DFT results

[r2SCAN] Ca₆Mg₂O(111) surface [Fm-3m], 5.8 Å thick film (remark: doubtful): N(E) within ~0.2 eV of EF = 0.940 states/eV per atom
[r2SCAN] Pt₂NiSi₄(10-11) surface [R-3m], 9.7 Å thick film: N(E) within ~0.2 eV of EF = 0.374 states/eV per atom
[HSE12] TiTaAl(10-10) surface [P6₃/mmc], 7.9 Å thick film: N(E) within ~0.2 eV of EF = 0.517 states/eV per atom
[HSE06] CuHfP₂(100) surface [P4/nmm], 10.6 Å thick film: N(E) within ~0.2 eV of EF = 0.289 states/eV per atom
[LDA] Ta₂MoFe [Fm-3m]: N(E) within ~0.2 eV of EF = 0.564 states/eV per atom
[HSE06] Mn (manganese) [Cmcm], (001) surface, 13.1 Å thick film (remark: doubtful): N(E) within ~0.2 eV of EF = 0.824 states/eV per atom
[rev-vdW-DF2] Hf2VS2Se4 [Cm]: N(E) within ~0.2 eV of EF = 0.490 states/eV per atom, spin polarisation in the vicinity of the Fermi level = 79.91 %, maximum atom-resolved spin moment = 1.161 μB
[r2SCAN] RhNiCuGa(110) surface [F-43m], 4.1 Å thick film: N(E) within ~0.2 eV of EF = 0.900 states/eV per atom